First-principles data

[RPBE] chlorine substituted for aluminum at the (112)[1-10] symmetrical tilt grain boundary in theta-CuAl2, areal solute density 1/0.83 nm⁻² (remark: not checked against measurements; the solute relaxes over 1 Å off that site): minimum segregation energy over all sites, relative to a substitutional site in bulk CuAl2 (negative if bound) = -0.83 eV